formula & space group & case & theory & remark & result \\
\hline
gas-phase reaction LaEt3 + NH3 → LaEt2(NH2) + C2H6 & - & - & ωB97M-V//PBE0-D3(BJ) & not checked against measurements; the reactants first form a complex; the barrier from the reactants' complex may be much higher & ΔH‡ (298 K), one step, relative to separated reactants -26.3 kJ/mol; Gibbs free energy of activation at 298 K and 1 bar (one step, relative to separated reactants) 13 kJ/mol; Gibbs free energy of activation at 500 K and 1 bar (one step, relative to separated reactants) 41 kJ/mol; Gibbs free energy of activation at 700 K and 1 bar (one step, relative to separated reactants) 68 kJ/mol \\
gas-phase reaction TeEt2 → TeHEt + C2H4 & - & - & transition-state theory on PBE0-D3(BJ) & not checked against measurements & log10 of the high-pressure-limit rate constant in s⁻¹ at 200 °C -12.1; log10 of the high-pressure-limit rate constant in s⁻¹ at 300 °C -7.5; log10 of the high-pressure-limit rate constant in s⁻¹ at 400 °C -4.3 \\
SiCl2N(C(CH3)(NCH3))(CH3) adsorbed on Sc/Si-terminated ScSi(010) (axes c < a < b) & - & - & rev-vdW-DF2 & - & shortest N-Sc distance (adsorbate N, surface Sc) 2.25 Å; shortest Si-Sc distance (adsorbate Si, surface Sc) 2.67 Å; nearest-neighbor distance from adsorbate Si to surface Si 2.92 Å; shortest Cl-Sc distance (adsorbate Cl, surface Sc) 2.65 Å; d_max(C-N) within the adsorbate 1.49 Å; intra-adsorbate C–C bond length 1.50 Å \\
a-Al2O3 slab with 7.2 surface OH per nm² & - & reaction Mo(CO)6 → Mo(CO)5* + CO at a full inhibitor layer of hexafluoroacetylacetone (enol) (bound by Hhfac + OH* → C5HO2F6* + H2O; 2.7 per nm²), 1.11 nm² cell & HSE06-D3(BJ)//r2SCAN+rVV10 & not checked against measurements; from a constrained structure, not a true saddle; one patch of a glass that a learned potential made; the slab has a lower form & ETS relative to the separated reactants 7.36 eV; ΔE‡ (from the adsorbed state) 7.80 eV \\
interstitial O in amorphous In-Ga-Zn oxide (In:Ga:Zn = 3:2:1) & - & at a site where it rests at charge 0 as a peroxide ion, with O bonded to In at 2.14 Å, In at 2.14 Å, and O bonded to Zn at 1.96 Å, In at 2.24 Å, Zn at 2.30 Å, Fermi level at the conduction band minimum, against ½O2 & r2SCAN & a learned potential made the glass; not checked against measurements, and a related check on crystals missed; one site in one model & ΔEf (charge 0) 1.03 eV; ΔEf (charge -2) -0.82 eV \\
clean (100)-oriented tungsten surface & - & one impact of a neutral 8 eV He atom, incident along the normal, on a line that passes 1.81 Å from W at the top and 1.89 Å from W at the top, slab at 0 K, depths below the host's highest atom, negative above it & r2SCAN molecular dynamics & one trajectory, not a mean & projectile kinetic energy Ek at time 0.7 fs 7.94 eV; projectile kinetic energy Ek at time 4 fs 7.81 eV; projectile kinetic energy Ek at time 7.4 fs 7.49 eV; projectile kinetic energy Ek at time 10.8 fs 6.80 eV; projectile kinetic energy Ek at time 14.6 fs 5.28 eV; projectile kinetic energy Ek at time 19.1 fs 3.21 eV \\
a-InGaZnO (In:Ga:Zn = 1:3:2) & - & Ga atom (bonded to 4 O; 2.70 Å from the defect) at interstitial H (charge -1; as H on metal; nearest metals In at 1.8 Å, Ga at 2.7 Å, Ga at 2.7 Å, Zn at 2.8 Å and Zn at 2.9 Å) & LAK on r2SCAN geometries & such values missed their lab check; a learned potential made the glass; usually not the lowest form at this charge & ⁷¹Ga quadrupole coupling C_Q (eQV_zz/h) -12.5 MHz \\
initially bare wurtzite ZnO(10-10), after adsorbing 3.0 HBr per nm² & - & 1.34 nm² cell & r2SCAN+rVV10 & - & mean QTAIM (Bader) atomic charge of added H bonded to 1 O 0.59 e; d(H-O), mean for added H bonded to 1 O 0.969 Å \\
the aqueous conversion of [RuO3(OH)2]²⁻ (trigonal bipyramidal, triplet) to [RuO4]²⁻ (tetrahedral, triplet) & - & balanced by liquid water & LC-ωPBE-D3(BJ)/SMD//B3LYP-D4 with no outer waters & not checked against measurements & standard Gibbs energy change at 25 °C 16.9 kJ/mol \\
gas-phase dissociation Ni(CO)2(thf) → Ni(CO)(thf) + CO & - & thf: tetrahydrofuran & ωB97M-V//ωB97X-D3(BJ) & not checked against measurements & ΔE_diss(0 K) 1.14 eV \\
unsupported (111) nanosheet comprising 3 cationic layers of m-Hf0.5Zr0.5O2 (P21/c) & - & Hf and Zr in alternate planes, in-plane lattice relaxed, with areas as cut, bare & one-shot HSE06 on r2SCAN+rVV10 orbitals and geometries & this method missed its lab check; the k-mesh can miss a band edge & ionisation energy from the bulk band edge (mean of both faces) 8.02 eV \\
a free-standing (100) film of 6 cation layers cut from monoclinic (P21/c) HfO2 & - & with 1 H2O taken up on each face per 27 Å² cell & r2SCAN+rVV10 & not checked against measurements & average bond length of surface OH bridging 2 metal atoms 2.10 Å; mean Bader charge of surface μ_2-OH -0.65 e \\
gaseous BH2(CF3) & - & name: (trifluoromethyl)borane & ωB97M-V without VV10//ωB97X-D3(BJ) & - & dipole moment 1.96 D \\
Si3Ge (P-4m2) with Bi on 2.08% of the Si sites (7.5×10²⁰ cm⁻³) & - & ordered alloy, periodic array of neutral dopants, site beside 2 Si and 2 Ge, at the undoped r2SCAN lattice, site symmetry mm2, no spin-orbit coupling & r2SCAN & the same calculation in HSE06 missed its lab check; another form is close in energy, and other methods may prefer it & optical effective mass for the same electron doping modeled by a rigid Fermi-level shift in the undoped host 0.444 m0; unscreened plasma frequency ħω_p (rigid-band model of the undoped host, same electron density) 1.53 eV \\
MgAl2O4 spinel & Fd-3m & C on O's site & DD-RSH-CAM & this charge state isn't settled & C–Al nearest-neighbour bond length for charge 0 2.03 Å; C off-site displacement, q = 0 0.11 Å; C–Al nearest-neighbour bond length for charge -1 1.95 Å; C off-site displacement, q = -1 0.06 Å; C–Al nearest-neighbour bond length for charge -2 1.90 Å; C off-site displacement, q = -2 0.10 Å \\
bare (001) surface of the monoclinic polymorph of WO3 & - & ordered monolayer of the phosphonic acid C11H25O3P (R-PO(OH)2 → RPO3H* + H*, R = undecyl, H* on a surface anion), 3.69 molecules per nm², 2 per cell & optB88-vdW on rev-vdW-DF2 geometries & not checked against measurements; protons moved, so the layer isn't quite the equation's product & reaction energy per molecule relative to the uncoated surface and gas-phase molecules (negative = favorable) -3.25 eV \\
AlH2F* → AlH2* + F* on Al/Co-terminated CoAl(110) & - & - & rev-vdW-DF2 & this method puts whole depositions too far uphill & energy change of the surface reaction, each species adsorbed on its own 1.35 eV \\
orthorhombic SiY & Cmcm & silicon monovacancy (VSi) & r2SCAN + dilute-defect thermodynamics & not checked against measurements; it's magnetic in only some functionals & effective defect formation energy in the stoichiometric compound at low temperature 2.08 eV \\
gaseous AlMe(OMe) & - & name: methoxo(methyl)aluminium & r2SCAN-D4//ωB97X-D3(BJ) & not checked against measurements & vertical ionization energy 7.35 eV; adiabatic ionisation energy 6.53 eV; electron affinity (vertical) 0.62 eV; adiabatic electron affinity 0.93 eV; VDE (anion) 1.16 eV \\
gas-phase ion-pair formation e⁻ + triazole → C2H2N3⁺ (SMILES C1=NC=N[N]1) + H⁻ + e⁻ & - & parent molecule: 1,2,4-triazole & CCSD(T)//ωB97X-D3(BJ) & not checked against measurements; a ground state's spin is unsure & thermodynamic threshold energy at 0 K 14.22 eV \\
the gas-phase oxidative addition Ru(cymene) + SiH2Cl2 → RuH(SiHCl2)(cymene) & - & cymene: p-cymene & PBE0-D3(BJ)//ωB97X-D3(BJ) (ωB97X-V for some structures) & the same calculation in ωB97M-V missed its lab check on transition metals' reaction enthalpies & molar reaction enthalpy ΔrH at T = 298 K -263.6 kJ/mol \\
clean TiN(100) & - & trimethylindium adsorbed, 1.16 nm² cell & optB88-vdW//r2SCAN+rVV10 & not checked against measurements & E_ads of the molecule (negative = bound) -1.27 eV \\
amorphous-phase In2O3 & - & In atom (bonded to 5 O at 2.04 to 2.25 Å), defect-free, quenched sample 2 & r2SCAN & such values missed their lab check, which had only other elements; a learned potential made the glass & ¹¹⁵In NMR quadrupolar coupling parameter C_Q -279 MHz; EFG asymmetry parameter η 0.51 \\
vitreous Si4O5N2 & - & one H2O molecule, at one cell's bottleneck, in a ring of 8 Si, 3 N and 5 O atoms, centred 2.07 Å from the nearest atom of the undisturbed glass, closest contact H to O 1.73 Å, at the transition state & r2SCAN+rVV10 & a learned potential made the glass; for the intact gas, which may also react with the glass; a lower path may be missing & guest harm. vib. freq. (7th highest, glass fixed) 410 cm^-1; guest harm. vib. freq. (8th highest, glass fixed) 280 cm^-1 \\